Calculated properties

| crystal | system | method | IP [eV] |
|---|---|---|---|
| Na₃Sr₃Sb₂Bi | (101̄0)-oriented film, about 14 Å thick (on the ordered crystal's own axes), with Ba for the outermost Sr | PBEsol | 2.50 |